First-principles data

We ran MS2 on PbCdS<sub>2</sub> (#8) and found that its calculated VBM–CBM gap is 1.17 eV.